r²SCAN run on hexagonal BaIn2Sn2Sr [#194] finished: mean Bader basin volume (Ba) = 31.0 Å³, mean Bader basin volume (Sr) = 20.6 Å³, mean Bader basin volume (In) = 31.7 Å³, mean Bader basin volume (Sn) = 41.8 Å³
r²SCAN run on tetragonal AuBaPtZn2 [#107] finished: width of hyperbolic range = 0.00 eV, mean interband ε2 from 800 to 2500 nm = 23
r²SCAN run on hexagonal CMgSc3 [#194] finished: calculated band gap = 0.00 eV
r2SCAN+rVV10 run on Rb4Au2ICl [P2/m] finished: hole mass (along b) = 1.9 m_e, hole mass (at 11° from [10−1]) = 9.5 m_e, hole mass (at 11° from [101]) = 24 m_e
r2SCAN+rVV10 run on monoclinic GaKSe2 [#15] finished: formation energy = -1.13 eV/atom
r²SCAN run on CoNi5 [C2/m] finished: formation energy = 0.00 eV/atom
r²SCAN run on hexagonal BaCaIn2Pd4 [#187] finished: nearest neighbours (Pd–In) = 2.72 Å, nearest neighbours (Ca–Pd) = 2.86 Å, nearest neighbours (Ba–Pd) = 3.37 Å
r²SCAN run on monoclinic AuS2SeSn4 [#10] finished: resistivity times mean free path along worst axis = 25.9 ×10⁻¹⁶ Ω m²